First-principles data

Crystal; System; Functional; Bader charge of Pb [e]; Hirshfeld moment of Pb [μB]; Net spin moment [μB]; Shortest Pb-S distance [Å]; Shortest Pb-Ta distance [Å]
single Pb atom on free-standing monolayer 1H-TaS2 with one S of the top layer substituted by O; adsorption minimum, atom coming from beneath the sheet; rev-vdW-DF2; 0.99; 0.00; 0.0; 2.69; 3.46